Calculated properties

Au6AgSn [P-6m2], neutral Ag-on-Au antisite (site 2 of 2), 24-atom cell by HISS (remark: doubtful) -> DOS near E$_F$ (about ±0.4 eV) 0.216 states/eV per atom
Mg3AuZn2 [P4/mmm], Al substituting for Zn, 1 in 8 by PBEsol -> DOS near E$_F$ (about ±0.4 eV) 0.297 states/eV per atom